* C12H24N2Se2 (P-1, #2): r²SCAN+D3(BJ) formation energy -0.16 eV atom⁻¹